Simulation summary

- adsorbate-free (111) surface of CoSi₂ with Si/Co/Si as its top three atomic layers, surface Co atom (bonded to 7 Si, and to Al of the adsorbate; 0.6 Å below the adsorbate-free surface's top heavy atom) beside intact adsorbed AlCl3, coverage 0.91 per nm²: PBEsol ΔSCF on r2SCAN+rVV10 geometries (remark: its lab check passed, but had no case like this) binding energy offset of the cobalt 2p3/2 photoemission peak from the substrate's own peak 0.16 eV
- uncovered (0001) face of cobalt, surface Co atom (bonded to 9 Co, and to Mo of the adsorbate; level with the adsorbate-free surface's top heavy atom) beside reacted Mo(CO)6 (split into C5MoO5 (on Co) and CO (on Co)), coverage 1.19 per nm²: r2SCAN ΔSCF on r2SCAN+rVV10 geometries (remark: its lab check passed, but had no case like this; other products may be lower; about the mean of a spin-split line) binding energy offset of the cobalt 2p3/2 photoemission peak from the substrate's own peak -0.02 eV, initial-state contribution to the Co 2p3/2 core-level shift relative to the substrate peak 0.05 eV, Co 2p3/2 XPS shift due to final-state effects, measured from the substrate's own peak -0.07 eV